First-principles data

formula, space group, functional, atomic volume [Å^3/atom]
HfTe, #109, DFT-PBEsol, 23